gaseous CoCl2(OH)⁻, quartet, anion of: dichloro(hydroxo)cobalt by ωB97X-D3(BJ) => centre-to-ligand Co–Cl distance 2.250 Å, Co–O distance 1.846 Å, chlorine–cobalt–chlorine angle 119 °, minimum Cl-Co-O angle 119 °, largest Cl–Co–O bond angle 122 °
gaseous CoCl2(SMe2) by PBE0-D3(BJ) => d(Co-Cl), centre to ligand 2.151 Å, d(Co-S), centre to ligand 2.370 Å, q_IAO of the central Co 1.13 e, QTAIM charge on the central Co 1.11 e
gaseous CoCl(CO)⁻, doublet, anion of: carbonylchlorocobalt by ωB97X-D3(BJ) => Co–Cl distance 2.184 Å, Co–C distance 1.684 Å, angle C-Co-Cl 180 °
gas-phase ligand exchange between Co(CH₂CHCH₂)(CO)₃ and SiH₂Cl₂ to form CoCl(CO)₃ and SiH₂ClCH₂CHCH₂ by ωB97X-D3(BJ) => interatomic distance R(Co-Cl) of the newly created bond in the first product 2.15 Å, MBO of the newly formed Co–Cl bond in product 1 0.94, q_Co (Hirshfeld, product 1) 0.06 e, distance between the newly bonded Si and C atoms in the second product 1.87 Å, MBO(Si–C) for the new bond in the second product 1.05, Si Hirshfeld charge (product 2) 0.34 e
gaseous CoCl2Br⁻, quartet, anion of: bromodichlorocobalt by ωB97X-D3(BJ) => centre-to-ligand Co–Cl distance 2.216 Å, Co–Br distance 2.365 Å, angle Br-Co-Cl 120 °, chlorine–cobalt–chlorine angle 120 °
gaseous CoCl⁺, quartet, cation of: cobalt monochloride by ωB97X-D3(BJ) => Co–Cl distance 2.043 Å
an intermediate of the gas-phase ligand exchange CoCl2 + BH3 → CoHCl + BH2Cl, quartet, with both the old and the new bonds by ωB97X-D3(BJ) => Co-Cl bond length (bond that breaks during the reaction) 2.36 Å, Co-Cl Mayer bond order (bond broken by the reaction) 0.49, B-H bond length (bond that breaks during the reaction) 1.27 Å, B-H Mayer bond order (bond broken by the reaction) 0.72, Co–H distance (bond formed in the reaction) 1.85 Å, Mayer bond order of the Co–H bond formed in the reaction 0.27